Computed values

Compound  System  Functional  Remark  E_seg (best site, relative to the matching site in bulk Al3Sc, negative if bound) [eV]
substitutional Ag on Sc sites at the Σ5 (210)[001] STGB in L1₂ Al3Sc  solute coverage 0.89 atoms/nm²  RPBE  not checked against measurements  -0.90